* ordered Hf$_{0.5}$Zr$_{0.5}$N (P3m1, no. 156): r2SCAN (remark: doubtful: it includes the strain energy of another functional's geometry) energy of formation -1.96 eV per atom
* ordered Ge$_{0.5}$Si$_{0.5}$O$_{2}$ (C2, no. 5): PBE (remark: doubtful) hole mass (harmonic mean over directions) 3.528 m_e